Simulation summary

Q: What does DFT (r2SCAN) give for V2MoC3 in P63/mmc, hexagonal?
A: The ΔEf is -0.4 eV/atom.

Task: estimate the r2SCAN+U+rVV10 result for the (110) surface of CuNOF4 in I4cm.
Answer: surface formation energy 0.3 J/m^2

Task: estimate the DFT (r2SCAN) result for the (0001) surface of Li5Be2Si2 in P-3m1.
Answer: work function 2.1 eV

Q: What does r2SCAN+rVV10 give for Ba3SnS in Cmcm?
A: The ΔEf is -1.3 eV/atom.

Task: estimate the DFT (r2SCAN) result for LuHO in Pnma, orthorhombic.
Answer: volume per atom 12 A^3/atom

Task: estimate the Boltzmann equation in r2SCAN result for CsSnBi in C2221, orthorhombic.
Answer: wave-like tunneling fraction of the lattice thermal conductivity at room temperature from the Boltzmann transport equation with r2SCAN 12.00 %, κL,max/κL,min at room temperature (r2SCAN, BTE) 1.08, r2SCAN BTE phonon thermal conductivity κph in the direction of poorest heat conduction at room temperature 0.25 W m⁻¹ K⁻¹, mean relative phonon linewidth at room temperature (BTE, r2SCAN) 3.70 % and average lattice thermal conductivity at room temperature (r2SCAN) 0.26 W m⁻¹ K⁻¹

Q: What does r2SCAN, from the optical spectrum give for Nd7ThB48 in I4/mmm, tetragonal?
A: The intraband plasma frequency is 5.29 eV.

Task: estimate the DFT (r2SCAN) result for the (100) face of RuBe3 in Pmma, orthorhombic (remark: may be polar).
Answer: surface formation energy 2.5 J/m^2

Task: estimate the HSE06 with independent particles result for PbSc2S4 in Pnma, orthorhombic (wavelength: 193).
Answer: absorption coefficient α at λ = 193 nm from the HSE06 band structure 135.26 per μm and ion-clamped IPA dielectric constant computed on HSE06 bands 7.56

Task: estimate the Boltzmann equation in r2SCAN result for YMoN3 in C2/c, monoclinic.
Answer: wave-like tunneling fraction of the lattice thermal conductivity at room temperature from the Boltzmann transport equation with r2SCAN 6.28 %, κL,max/κL,min at room temperature (r2SCAN, BTE) 2.04, r2SCAN BTE phonon thermal conductivity κph in the direction of poorest heat conduction at room temperature 4.22 W m⁻¹ K⁻¹, mode-averaged phonon linewidth normalized by frequency at room temperature with the r2SCAN meta-GGA 1.8 % and average lattice thermal conductivity at room temperature (r2SCAN) 6.02 W m⁻¹ K⁻¹

Task: estimate the DFT (r2SCAN) result for the (101) face of CaFe2O4-type CaGa2O4.
Answer: surface formation energy 1.4 J/m^2

Task: estimate the r2SCAN+rVV10 result for Sr2AlWO6 in Fm-3m, cubic.
Answer: total magnetic moment per atom 0.1 μB/atom

Task: estimate the Boltzmann equation in r2SCAN result for AuScO2 in R-3m (temperature: 300).
Answer: lattice thermal conductivity (κxx + κyy + κzz)/3 at room temperature (r2SCAN, BTE) 17.83 W m⁻¹ K⁻¹, r2SCAN BTE phonon thermal conductivity κph in the direction of poorest heat conduction at room temperature 15.53 W m⁻¹ K⁻¹, κL,max/κL,min at room temperature (r2SCAN, BTE) 1.44, mean relative phonon linewidth at room temperature (BTE, r2SCAN) 1.61 % and wave-like tunneling fraction of the lattice thermal conductivity at room temperature from the Boltzmann transport equation with r2SCAN 0.81 %

Q: What does r2SCAN+U give for MnO in I-4m2, tetragonal?
A: The total magnetic moment per atom is 0.0 μB/atom.

Q: What does r2SCAN+rVV10 give for the (11-22) surface of NbMo2Tc3 in P-3m1?
A: The surface formation energy is 3.3 J/m^2.

Q: What does DFT (r2SCAN) give for BiScS3 in Pnma, orthorhombic?
A: The density ρ is 4.90 g cm⁻³, the energy relative to competing phases is 8 meV per atom and the cohesion energy is 4.32 eV/atom.